Formula; System; Functional; Remark; Result
an O vacancy with added F near the interface of amorphous SiO2 on amorphous InGaZnO4 (model 2); 2.3 Å into the amorphous InGaZnO4 from interface 1; HSE06; one site in one model; "net spin moment (charge state +1) 0.00 μB; length of the F atom's shortest bond, to Ga (charge state +1) 1.986 Å; intrinsic atomic orbital (IAO) charge of the F atom (charge state +1) -0.56 e"
F on Se's site in free-standing monolayer MoSSe (Janus 2H); -; HSE06; "the spin is unsure; such sites, shapes and spins missed their lab check"; net spin moment (charge -1) 2 μB
Si vacancy close to the SiO2/4H-SiC interface, SiO2 covering both polar faces of the 4H-SiC; in 4H-SiC, 6.4 Å from C-face SiO2/4H-SiC(000-1) interface 2, site coordinated by 4 C; HSE06; "one site in one model; the defect moves or rebonds away from this site"; "net spin moment (charge state +2) 0.00 μB; shortest distance across the vacancy, C-C (charge state +2) 1.50 Å"
O vacancy near the interface of SiO2 deposited on the polar faces of GaN; interface 2, GaN (000-1) (N face)/amorphous SiO2, d = 1.4 Å into the SiO2, site bonded to 2 Si atoms; HSE06; one site in one model; "net spin moment (charge state 0) 0.00 μB; shortest distance across the vacancy, Si-Si (charge state 0) 2.37 Å"
interstitial oxygen near the interface between Si4O5N2 and Si(001); 5.0 Å into the amorphous Si4O5N2 from interface 2, bonded to 1 N + 1 Si at charge 0, bonded to 2 Si at charge -2; HSE06; "one site in one model; its depth differs with its charge"; "net spin moment (charge state -2) 0.00 μB; length of the O atom's shortest bond, to Si (charge state -2) 1.657 Å; intrinsic atomic orbital (IAO) charge of the O atom (charge state -2) -0.95 e"
oxygen vacancy with 2 incorporated fluorine atoms near the interface of amorphous HfO2 on amorphous InGaZnO4; 6.3 Å from interface 1 on the amorphous InGaZnO4 side; HSE06; one site in one model; net spin moment (charge state 0) 0.00 μB
oxygen vacancy with 2 incorporated hydrogen atoms near the interface of amorphous Al2O3 on amorphous InGa3Zn2O8; 1.2 Å from interface 1 on the amorphous Al2O3 side; HSE06; one site in one model; net spin moment (charge state 0) 0.00 μB
extra O atom at an interstitial site near the amorphous HfO2/amorphous SiO2 interface; d = 0.3 Å from interface 2 into a-HfO2, bonding: 2 O (q = +2), 1 Hf + 1 Si (q = -2); HSE06; "one site in one model; its depth differs with its charge"; "net spin moment (charge state -2) 0.00 μB; length of the O atom's shortest bond, to Si (charge state -2) 1.605 Å; intrinsic atomic orbital (IAO) charge of the O atom (charge state -2) -0.84 e"
silicon substituting for zinc together with added hydrogen near the amorphous HfO2/amorphous InGaZn4O7 interface; 2.3 Å from interface 1 on the amorphous InGaZn4O7 side; HSE06; one site in one model; net spin moment (charge state +3) 0.00 μB
extra H atom at an interstitial site near the amorphous Al2O3/amorphous In3GaZn2O8 interface; 0.2 Å inside a-Al2O3 from interface 2, coordinated by 1 O (q = +1) or 1 Ga (q = -1); HSE06; one site in one model; "net spin moment (charge state -1) 0.00 μB; length of the H atom's shortest bond, to Ga (charge state -1) 1.521 Å; intrinsic atomic orbital (IAO) charge of the H atom (charge state -1) -0.13 e"
lone H atom on a single substrate-free layer of pristine 2D h-BN; atom at the site where it lands; rev-vdW-DF2 on r2SCAN+rVV10 geometries; -; net spin moment 1 μB
interstitial H near the interface of orthorhombic Hf0.5Zr0.5O2(100) on amorphous SiO2; 2.7 Å into the amorphous SiO2 from interface 2, bonded to 1 O at charge +1, bonded to 1 Si + 1 Zr at charge -1; HSE06; "one site in one model; its depth differs with its charge"; "net spin moment (charge state -1) 0.00 μB; length of the H atom's shortest bond, to Si (charge state -1) 1.623 Å; intrinsic atomic orbital (IAO) charge of the H atom (charge state -1) -0.28 e"
dangling bond on a Si atom back-bonded to three Si atoms, with H added, near the interface between HfO2 and Si(001); in the silicon layer, 0.7 Å away from interface 2 with HfO2, bottom (001) face; HSE06; one site in one model; net spin moment (charge state 0) 0.00 μB
interstitial H near the interface of amorphous Al2O3 on β-Ga2O3(-201); 4.0 Å into the β-Ga2O3 from interface 2, bonded to 1 O at charge +1, bonded to 2 Ga at charge -1; HSE06; one site in one model; "net spin moment (charge state +1) 0.00 μB; length of the H atom's shortest bond, to O (charge state +1) 0.963 Å; intrinsic atomic orbital (IAO) charge of the H atom (charge state +1) 0.38 e"
one Br atom on freestanding O-doped porous graphene (one C₆ ring removed, O substituting for the 6 rim atoms); atom at the site where it lands; rev-vdW-DF2 on r2SCAN+rVV10 geometries; -; net spin moment 1 μB
O vacancy in the interfacial region of orthorhombic Hf0.5Zr0.5O2(100) on amorphous Al2O3; distance to interface 1 = 0.0 Å, in a-Al2O3, nearest neighbors 2 × Al, 1 × Hf, 1 × Zr; HSE06; one site in one model; "net spin moment (charge state 0) 0.00 μB; shortest distance across the vacancy, Al-Al (charge state 0) 2.91 Å"
interstitial H near the interface of amorphous Al2O3 on amorphous SiO2; 4.9 Å into the amorphous Al2O3 from interface 2, bonded to 1 O at charge +1, bonded to 2 Al at charge -1; HSE06; one site in one model; "net spin moment (charge state -1) 0.00 μB; length of the H atom's shortest bond, to Al (charge state -1) 1.617 Å; intrinsic atomic orbital (IAO) charge of the H atom (charge state -1) -0.25 e"
O-vacancy defect near the interface of an amorphous HfO2 film on amorphous In2O3; interface 1, depth 1.3 Å into a-In2O3, CN(Hf) = 1, CN(In) = 3; HSE06; one site in one model; "net spin moment (charge state +2) 0.00 μB; shortest distance across the vacancy, In-In (charge state +2) 3.30 Å"
oxygen vacancy with 2 incorporated hydrogen atoms near the interface of amorphous Al2O3 on amorphous InGaZn4O7; 5.2 Å from interface 1 on the amorphous Al2O3 side; HSE06; one site in one model; net spin moment (charge state 0) 0.00 μB
an O vacancy with added S near the interface of amorphous Al2O3 on amorphous InGaZnO4; 1.5 Å into the amorphous InGaZnO4 from interface 1; HSE06; one site in one model; "net spin moment (charge state +2) 0.00 μB; length of the S atom's shortest bond, to O (charge state +2) 1.673 Å; intrinsic atomic orbital (IAO) charge of the S atom (charge state +2) 0.28 e"
single Cl atom on freestanding pristine hexagonal 2L-SiO2; at its deepest site; HSE06-D3(BJ) on r2SCAN+rVV10 geometries; -; "net spin moment 1 μB; theoretical gap between the filled and empty levels at Γ (in a periodic sheet of 84 atoms) 1.84 eV"
vacant O site with 2 N occupying 2 adjacent O sites, near the amorphous HfO2/amorphous In3GaZn2O8 interface; 0.1 Å from interface 1 on the amorphous HfO2 side; HSE06; "one site in one model; the defect moves or rebonds away from this site"; net spin moment (charge state +2) 0.00 μB
Si dangling bond (backed by one Ge, one O and one Si) with P in place of the Si near the interface of HfO2/SiO2 on Si0.75Ge0.25(001) strained to Si; 0.6 Å into the Si0.75Ge0.25 from interface 1, its upper (001) face against SiO2; HSE06; one site in one model; "net spin moment (charge state 0) 0.00 μB; length of the P atom's shortest bond, to O (charge state 0) 1.658 Å; intrinsic atomic orbital (IAO) charge of the P atom (charge state 0) 0.37 e"
dangling bond on a Ge atom back-bonded to three Ge atoms, with H added, near the interface between Al2O3 and Ge(001); in the germanium layer, 0.5 Å away from interface 2 with Al2O3, bottom (001) face; HSE06; one site in one model; net spin moment (charge state 0) 0.00 μB